| Formula | Symmetry | Functional | C44 [GPa] | Intraband plasma frequency ωp (isotropic average) [eV] | Product of resistivity and electron mean free path, averaged over directions [10⁻¹⁶ Ω m²] | Hill-averaged Poisson ratio | vL (polycrystal) [km/s] | Transverse elastic wave velocity in the polycrystal [km/s] |
|---|---|---|---|---|---|---|---|---|
| cubic MgHfIrRh | F4̄3m, No. 216 | DFT (PBEsol) | 97.75 | 2.434 | 42.73 | 0.319 | 4.694 | 2.422 |